Simulation summary

PBE gives rhombohedral KSn4P3O12 [#161] ((0001) plane strained biaxially by +1.2%) a directional harmonic mean hole mass ⟨1/mh*⟩⁻¹ of 2.403 m₀, a strain energy per atom of -0.082 meV/atom and a mean biaxial stress (tension positive) of 0.272 GPa.
r2SCAN gives a sheet of In3GaS4 a directional harmonic mean hole mass ⟨1/mh*⟩⁻¹ of 5.450 m₀.
r²SCAN+D3(BJ) predicts that CdSnO2 [P4/nmm] (on the lattice of MgSnO2) has a directional harmonic mean hole mass ⟨1/mh*⟩⁻¹ of 0.365 m₀.
PBEsol gives rhombohedral BiAlO3 [R3c] a directional harmonic mean hole mass ⟨1/mh*⟩⁻¹ of 1.573 m₀.
PBEsol gives monoclinic Ga3SbN4 [#8] (keeping the Ga3AlN4 lattice) a directional harmonic mean hole mass ⟨1/mh*⟩⁻¹ of 0.932 m₀.
LDA predicts that trigonal Zn6Te5Se [#157] has a directional harmonic mean hole mass ⟨1/mh*⟩⁻¹ of 0.224 m₀.
r2SCAN gives delafossite CuTaN2 [R-3m] (+0.8% biaxial strain in the (10-10) plane) a directional harmonic mean hole mass ⟨1/mh*⟩⁻¹ of 0.354 m₀, a strain energy per atom of 2.318 meV/atom and a mean biaxial stress (tension positive) of 3.986 GPa.
r2SCAN gives cubic CsTlCl3 [#225] ((001) plane strained biaxially by -1%) a directional harmonic mean hole mass ⟨1/mh*⟩⁻¹ of 0.584 m₀, a strain energy per atom of 1.347 meV/atom and a mean biaxial stress (tension positive) of -0.504 GPa.
r²SCAN+rVV10 predicts that TiAsCl [P3m1] (remark: doubtful) has a directional harmonic mean hole mass ⟨1/mh*⟩⁻¹ of 2.688 m₀.
AM05 gives tetragonal Ba2ZrSnO6 [#123] (remark: doubtful) a directional harmonic mean hole mass ⟨1/mh*⟩⁻¹ of 1.366 m₀.
PBE predicts that orthorhombic SnSi2O6 [#21] (remark: doubtful) has a directional harmonic mean hole mass ⟨1/mh*⟩⁻¹ of 1.987 m₀.
PBEsol gives orthorhombic MgSiN2 [Pna21] (+2% biaxial strain in the (010) plane) a directional harmonic mean hole mass ⟨1/mh*⟩⁻¹ of 1.443 m₀, a strain energy per atom of 7.367 meV/atom and a mean biaxial stress (tension positive) of 5.694 GPa.